formula  symmetry  functional  heat of formation [eV/atom]
CuRh2Ta  Fm-3m  SevenNet-l3i5 (machine-learned potential)  -0.46